{"compound": "amorphous Si₃N₄ surface with 4.3 NH₂ nm⁻² and 4.3 NH nm⁻²", "system": "reaction N-H* + Hf(NMe2)4 → N-Hf(NMe2)3* + HNMe2 (Hf(NMe2)4 = tetrakis(dimethylamido)hafnium) at a full inhibitor layer of benzotriazole (bound by benzotriazole + NH2* → C6H4N3* + NH3; 3.4 per nm²), cell footprint 1.16 nm²", "method": "ωB97M-V//r2SCAN+rVV10", "remark": "not checked against measurements; from a constrained structure, not a true saddle; its edge-sharing tetrahedra may be unusually reactive; one patch of a glass that a learned potential made; the slab has a lower form", "transition-state energy referenced to the reactants at infinite separation [eV]": 2.96, "activation energy from the adsorbed state [eV]": 3.82, "ΔETS = ETS(with inhibitor) − ETS(without inhibitor), best site on each surface [eV]": 3.95}
{"compound": "bare copper(100)", "system": "(dimethylamino)trimethylsilane adsorbed, 1.01 nm² supercell, gas pressure 10 Pa", "method": "transition-state theory on rev-vdW-DF2//r2SCAN+rVV10", "remark": "this method missed its lab check on desorption", "log10(equilibrium coverage) of the molecularly adsorbed species at 250 °C, as a fraction of sites and with reactions neglected": -6.9}
{"compound": "bare (100)-oriented silicon surface with asymmetric dimers in a primitive (2×2) pattern", "system": "F atom (bonded to C; one of 3 alike) of intact adsorbed CF3COOH, θ = 0.85 nm⁻²", "method": "HSE06 ΔSCF on r2SCAN+rVV10 geometries", "remark": "not checked against measurements; at best metastable, as a reacted form is lower", "F 1s BE shift (reference: F attached to C in CF₃COOH vapor) [eV]": -1.85}
{"compound": "pair of neutral Co and Sr atoms in vacuum", "system": "lowest unrestricted SCF solution located", "method": "scalar-relativistic r2SCAN", "⟨S²⟩ value at R = 0.6 Å": 0.97, "⟨S²⟩ value at R = 0.7 Å": 0.78, "⟨S²⟩ value at R = 0.8 Å": 0.76, "⟨S²⟩ value at R = 0.9 Å": 0.75, "⟨S²⟩ value at R = 1 Å": 0.75, "⟨S²⟩ value at R = 1.1 Å": 0.75}
{"compound": "amorphous multicomponent oxide with In, Ga and Zn cations in a mole ratio of 1:1:4", "system": "O atom (neighbours Ga at 1.91 Å (which has 4 O), Ga at 1.91 Å (4 O), Zn at 2.08 Å (4 O), In at 2.31 Å (5 O)), no defects, quench #2", "method": "DFT (r2SCAN)", "remark": "not checked against measurements; a learned potential made the glass", "O 1s binding energy shift without final-state effects, relative to the O average in the defect-free film [eV]": 0.76}
{"compound": "reaction Rh(acac)(CO)2* + O* → Rh(acac)(CO)* + CO2* on Rh(111)", "system": "acac: acetylacetonate", "method": "harmonic transition-state theory on optB88-vdW//rev-vdW-DF2", "remark": "the same calculation in rev-vdW-DF2 missed its lab check on barriers; the saddle is only one stage's, and another may be higher; DFT didn't follow the whole path", "log10 of the forward rate coefficient in s⁻¹ per surface site at 200 °C, for unit coverages of the reactants": 0.0, "log10 of the forward rate coefficient in s⁻¹ per surface site at 300 °C, for unit coverages of the reactants": 2.2, "log10 of the forward rate coefficient in s⁻¹ per surface site at 400 °C, for unit coverages of the reactants": 3.9, "common logarithm of the rate constant of the back reaction in s⁻¹ per site, at 300 °C and unit coverages": 6.9}
{"compound": "fivefold site of ScF₃(100)", "system": "reaction ScBr2* + F* → Sc vacancy + ScFBr2(g) at a top Sc atom (originally bonded to 5 F), simulation cell with a 1.62 nm² cross-section parallel to the surface", "method": "rev-vdW-DF2//r2SCAN+rVV10", "remark": "not checked against measurements; a state may be metastable; the vacancy's form may be peculiar to r2SCAN+rVV10", "energy required for desorption of the etch product [eV]": 5.05}
{"compound": "BaCdGe", "space_group": "P6₃/mmc", "system": "r2SCAN lattice parameters and atomic positions", "method": "hybrid DFT (HSE06)", "remark": "its Fermi surface is small, so slight doping could change this greatly", "⟨vF⟩ [×10⁵ m/s]": 3.95}
{"compound": "anatase-phase TiO₂ with tantalum substituting for 4 of the titanium atoms and 1 titanium vacancy in 16 formula units", "system": "lowest in energy of the arrangements tried, relaxed to σij = 0, P-4m2 space group, ideal anatase frame with a ≤ b, one domain, fixed-strain response at 0 K", "method": "r2SCAN+rVV10 with PBEsol's Born charges and ε∞", "remark": "this method missed its lab check; functionals disagree over twofold along one direction; functionals disagree on whether it's polar", "isotropic average of the static dielectric tensor": 82.6, "static relative permittivity along the a axis": 112, "total (electronic + ionic) dielectric constant along b": 112, "εc(0)": 23.3}
{"compound": "monoclinic HfO₂(-111) hydroxylated to 2.3 bridged and 2.3 terminal OH groups/nm²", "system": "surface O atom (bonded to H and Hf, and to Al of the adsorbate; accepting an H bond from O; level with the adsorbate-free surface's top heavy atom) beside intact adsorbed AlMe3, θ = 0.76 nm⁻²", "method": "PBEsol ΔSCF on r2SCAN+rVV10 geometries", "remark": "its lab check passed, but had no case like this", "EB(O 1s) (adsorbate-free surface E_vac = 0, calibrated to one experimental line) [eV]": 537.33, "O 1s binding energy shift relative to the substrate peak [eV]": 1.99}
{"compound": "loss of a single Cl ligand (Al(acac)Cl₂* → Al(acac)Cl* + Cl*) on RhAl(110) with mixed Al/Rh termination", "system": "acac: acetylacetonate", "method": "rev-vdW-DF2", "remark": "this method puts whole depositions too far uphill", "reaction energy with each species adsorbed separately [eV]": -0.26}
{"compound": "H-terminated GaN(0001) apart from the reaction site", "system": "reaction GaCH3(g) + NH2* → NH(GaH(CH3))* (insertion in a surface bond) at a surface Ga atom, H on 3 of every 4 surface atoms, including a neighbouring Ga, 1.05 nm² slab cell", "method": "ωB97M-V//r2SCAN+rVV10", "remark": "not checked against measurements; a higher saddle may lie on the way; the surface rearranged as it relaxed", "activation barrier relative to the adsorbed state [eV]": 2.89, "apparent barrier referenced to separated reactants [eV]": 0.04, "activation energy of the reverse reaction [eV]": 1.94}